Simulation summary

Q: What does r2SCAN+U give for FePt3O6 (Cmmm)?
A: The formation energy is -0.92 eV per atom.

Q: What does r2SCAN meta-GGA give for Mn3Cu3SiAs2 (P-62m)?
A: The calculated band gap is 0.00 eV.